Computed values

At the PBEsol on HSE06 bands + SOC level, ScInYN3 [No. 156] shows a 300 K electron mobility averaged over x, y and z of 173.8 cm²/(V s), an electron mobility in the ab plane at 300 K of 180.1 cm²/(V s), a c-axis electron mobility at 300 K of 161.3 cm²/(V s), a μh (300 K, directional average) of 113.3 cm²/(V s), a hole drift mobility μp (⊥ c, T = 300 K) of 98.83 cm²/(V s) and a c-axis μp at 300 K of 142.1 cm²/(V s). According to DFT-PBEsol, TlBiS2 [R-3m] has a G_VRH of 24.75 GPa, a VRH-averaged elastic modulus E of 63.28 GPa, an elastic stiffness coefficient c11 of 87.29 GPa, an elastic stiffness coefficient c12 of 26.34 GPa and an elastic stiffness coefficient c13 of 35.05 GPa.